{"compound": "clean Si(001)-(2×1) surface with rebonded SB step edges", "system": "reaction SiH2Cl2(g) → SiHCl2* + H* (dissociative adsorption) at two neighbouring rebonded atoms at a step's foot (bare Si and bare Si), 4.73 nm² cell", "method": "r²SCAN+rVV10", "remark": "this method missed its lab check on barriers; the steps were kept buckled, though a level form with spins is lower in some methods", "activation barrier (from the adsorbed state) [eV]": 0.21, "transition-state energy (relative to the separated reactants) [eV]": -0.41, "overall barrier (largest rise from any state to a later one) [eV]": 0.21}
{"compound": "bare Ge(001)-2×1 surface", "system": "reaction Ga (second layer) + Ge (top layer) → Ga (top layer) + Ge (second layer) (direct exchange between the top two layers; the two bonded atoms swap places directly, with no adatom or vacancy to help), 2.56 nm² cell", "method": "rev-vdW-DF2//r²SCAN+rVV10", "remark": "not checked against measurements", "activation barrier [eV]": 0.78, "reverse barrier [eV]": 1.06, "overall barrier (largest rise from any state to a later one) [eV]": 0.78}
{"compound": "amorphous SiO2 with 4.1 Si-CH3 per nm²", "system": "etch step (*O)3Si(CH3) + HF(g) → (*O)3SiF + CH4(g) (HF replacing CH3), at a site where one Si atom starts bonded to O at 1.62, O at 1.64, O at 1.67, C at 1.85 Å, 1.45 nm² cell", "method": "HSE06-D3(BJ)//r²SCAN+rVV10", "remark": "r2SCAN+rVV10 missed its lab check on barriers; may include the release of crowding strain; one patch of a glass that a learned potential made; one site of one small amorphous model", "activation barrier (from the adsorbed state) [eV]": 1.91, "transition-state energy (relative to the separated reactants) [eV]": 1.51, "reverse barrier (from the adsorbed products) [eV]": 3.30}
{"compound": "Si0.5Ge0.5(100)(2×1) with one Cl per dimer atom", "system": "etch step (*Si)SiCl3 + Cl(g) → *Si• + SiCl4(g) (Cl• breaking the last Si-Si back bond; once the site has reacted with 2 Cl2), 1.22 nm² cell", "method": "r²SCAN+rVV10", "remark": "this method missed its lab check on barriers; includes the strain of a crowded layer; one random arrangement of the alloy; semilocal DFT tends to lower or remove radicals' barriers", "activation barrier (from the adsorbed state) [eV]": 0.46}
{"compound": "bare Mo(110)", "system": "reaction SiMe3(NHSiMe3) → SiMe3* + NHSiMe3* (SiMe3(NHSiMe3) = hexamethyldisilazane), 1.12 nm² cell", "method": "r²SCAN+rVV10", "remark": "this method missed its lab check on barriers; from a constrained structure, not a true saddle", "activation barrier (from the adsorbed state) [eV]": 0.07, "transition-state energy (relative to the separated reactants) [eV]": -1.01}
{"compound": "α-Al2O3(0001), hydroxylated, 15.3 bridging OH groups/nm²", "system": "reaction O-H* + (O)2AlEt* → (O)3Al* + C2H6 (later ligand exchange; following O-H* + AlEt3 → O-AlEt2* + C2H6 and then O-H* + O-AlEt2* → (O)2AlEt* + C2H6; the grafted Al is bonded to one Al, two O and one OH of the surface), 1.37 nm² cell", "method": "HSE06-D3(BJ)//r²SCAN+rVV10", "remark": "r2SCAN+rVV10 missed its lab check on barriers", "activation barrier [eV]": 1.98}
{"compound": "bare monoclinic ZrO2(-111)", "system": "etch step HCl(g) → Cl (on 1 Zr) + H (on 1 O) (HCl splitting its H-Cl bond, starting over Zr and O), 1.33 nm² cell", "method": "r²SCAN+rVV10", "remark": "not checked against measurements; no saddle was found", "activation barrier (from the start of the path) [eV]": 0.00}
{"compound": "(0001)-oriented β-Si3N4 covered by NH2 and NH species at respective areal densities of 6.0 and 6.0 per nm²", "system": "etch step (*N)2(*NH)SnF + HF(g) + H2O(g) → (*N)2SnF2···*NH2 + H2O(g) (HF adding across the Sn-N back bond (to *NH), with H2O as the proton's relay; Sn in place of the reacting Si atom), 1.50 nm² cell", "method": "HSE06-D3(BJ)//r²SCAN+rVV10", "remark": "r2SCAN+rVV10 missed its lab check on barriers; a lower path may exist", "activation barrier (from the adsorbed state) [eV]": 1.14, "transition-state energy (relative to the separated reactants) [eV]": -0.14, "reverse barrier (from the adsorbed products) [eV]": 1.38}
{"compound": "Ru(0001) surface, no adsorbates or surface termination groups", "system": "reaction WF5* → WF4* + F* (further dissociation; following WF6 → WF5* + F*; the grafted W is bonded to three Ru of the surface), 1.01 nm² cell", "method": "rev-vdW-DF2//r²SCAN+rVV10", "remark": "not checked against measurements", "activation barrier [eV]": 0.14, "reverse barrier [eV]": 0.37, "overall barrier (largest rise from any state to a later one) [eV]": 0.14}
{"compound": "pristine rutile SnO2(110)", "system": "etch step Cl2(g) → Cl (on 1 O) + Cl (on 1 Sn) (Cl2 breaking its Cl-Cl bond), 1.29 nm² cell", "method": "r²SCAN+rVV10", "remark": "not checked against measurements; sensitive to the slab's thickness", "activation barrier (from the adsorbed state) [eV]": 0.11, "transition-state energy (relative to the separated reactants) [eV]": -0.77, "reverse barrier [eV]": 0.68}
{"compound": "bare (111) face of copper", "system": "reaction C11H19O2* + H2O → Hthd + OH* at a full inhibitor layer of 2,2,6,6-tetramethyl-3,5-heptanedione (enol) (bound by Hthd → C11H19O2* + ½ H2; 1.3 per nm²), 1.48 nm² cell", "method": "RPBE//r²SCAN+rVV10", "remark": "r2SCAN+rVV10 missed its lab check on layers' densities and losses; includes a rearrangement of the surface", "activation barrier (from the adsorbed state) [eV]": 0.04}
{"compound": "fluorinated β-Ga2O3(010), with 11.6 F per nm²", "system": "ligand transfer F* + GeCl4 → Cl* + GeFCl3, which hands Cl to a top Ga atom (originally bonded to 3 F and 2 O), 1.37 nm² cell", "method": "r²SCAN+rVV10", "remark": "this method missed its lab check on barriers; the surface is metastable, as it has a lower form", "activation barrier (from the adsorbed state) [eV]": 0.53, "transition-state energy (relative to the separated reactants) [eV]": -0.36, "reverse barrier (from the adsorbed products) [eV]": 0.24}
{"compound": "W(110) surface, no adsorbates or surface termination groups", "system": "reaction H2O → OH* + H* (dissociative adsorption), 1.13 nm² cell", "method": "RPBE//r²SCAN+rVV10", "remark": "r2SCAN+rVV10 missed its lab check on barriers", "activation barrier (from the adsorbed state) [eV]": 0.62, "transition-state energy (relative to the separated reactants) [eV]": 0.30, "reverse barrier [eV]": 1.59}
{"compound": "amorphous MoO3 surface bearing 4.1 OH groups per square nanometer, a model of the native oxide on Mo metal", "system": "reaction O-H* + Ru(chd)(CO)3 → O-Ru(CO)3(chd·H)* (Ru(chd)(CO)3 = tricarbonyl(1,3-cyclohexadiene)ruthenium), 1.46 nm² cell", "method": "HSE06-D3(BJ)//r²SCAN+rVV10", "remark": "r2SCAN+rVV10 missed its lab check on barriers; an electron probably moves on adsorption; one patch of a glass that a learned potential made", "activation barrier (from the adsorbed state) [eV]": 0.74}
{"compound": "amorphous TiO2 surface with an OH density of 4.1 nm⁻²", "system": "reaction C5H13O2Si* + H2O → C5H14O3Si + H* at a full inhibitor layer of trimethoxy(propyl)silane (bound by Si(nPr)(OMe)3 + H* → SiC5H13O2* + CH4O; 2.0 per nm²), 1.46 nm² cell", "method": "r²SCAN+rVV10", "remark": "this method missed its lab check on layers' densities and losses; one patch of a glass that a learned potential made; the reference surface relaxed to a lower form", "activation barrier (from the adsorbed state) [eV]": 1.70, "transition-state energy (relative to the separated reactants) [eV]": 0.78, "reaction energy (from the separated reactants to the adsorbed products) [eV]": 0.10, "reaction energy (from the separated reactants to the separated products) [eV]": 1.17, "desorption energy of the gaseous product [eV]": 1.07}
{"compound": "amorphous HfO2 surface with an OH density of 6.7 nm⁻²", "system": "reaction Ru(EtCp)2 → Ru(EtCp)* + EtCp* (Ru(EtCp)2 = bis(ethylcyclopentadienyl)ruthenium), 1.19 nm² cell", "method": "r²SCAN+rVV10", "remark": "this method missed its lab check on barriers; crowded by its periodic images; one patch of a glass that a learned potential made; the saddle may be that of another motion", "activation barrier (from the adsorbed state) [eV]": 3.12}